Simulation summary

Crystal  Case  Method  Remark  Energy barrier to polarisation reversal, ΔE$_b$ [meV per formula unit]  E$_{reversed}$ − E$_{initial}$ (dopants fixed in place) [meV per formula unit]  P$_s$ = ΔP/2 along the c axis [μC cm⁻²]
polar orthorhombic (Pca2_1) Hf$_{0.5}$Zr$_{0.5}$O$_2$, Sc on 6.25% of cation sites, compensating O vacancies on 1.56% of O sites, uncompensated O vacancies on 3.12% of O sites  unstressed, one Hf$_{15}$Zr$_{15}$Sc$_2$O$_{61}$ SQS, uniform polarization inversion, SA-type oxygen displacement across the cation planes, Pbcm structure on the path  r²SCAN  not checked against measurements  160.3  16.5  67.8